Computed values

formula & space group & method & theoretical energy gap [eV] \\
\hline
Na2CdS2 & #156 & DD-RSH-CAM & 2.54 \\
Sr3AsSb & #59 & evGW@r2SCAN & 1.40 \\